We ran HSE06 on r2SCAN geometries on an In atom (neighbours O at 2.13, 2.13, 2.21, 2.21 and 2.26 Å; nearest metal Zn at 3.11 Å; 4.39 Å from the defect) at an O vacancy holding two H (charge +1; as H2; the missing O was bonded to 2 In and 1 Ga; nearest metals In at 2.1 Å, Ga at 2.3 Å, In at 3.0 Å, Ga at 3.7 Å and Ga at 3.8 Å) in amorphous InGaZnO4 (a-InGaZnO4) (remark: a learned potential made the glass; it may ionize in a larger cell; this form is never the stable one in HSE06) and found that its atomic s spin population ρs in the PAW sphere is 0.002 electrons, its p component of the local spin magnetization in the PAW sphere is 0.000 electrons and its d-orbital spin population in the atom's PAW sphere is 0.000 electrons.